Calculated properties

| crystal | case | theory | remark | shift in B 1s core ionisation energy relative to boron attached to 3 H in BH$_3$ gas [eV] |
|---|---|---|---|---|
| amorphous HfO$_2$ bearing 6.7 OH groups per square nanometer | B atom (bonded to 3 H, and to O of the surface) of intact adsorbed BH3, adsorbed at a surface density of 0.84 × 10¹⁴ per cm² | PBEsol ΔSCF on r²SCAN+rVV10 geometries | not checked against measurements; one small patch, and a learned potential made the glass | -4.04 |